RbMgBiBr6 (P312) | r2SCAN | lowest optical phonon at the zone centre (negative if imaginary): 26.61 cm⁻¹
SnSi5 (P3m1) | r2SCAN | formation energy: 0.11 eV/atom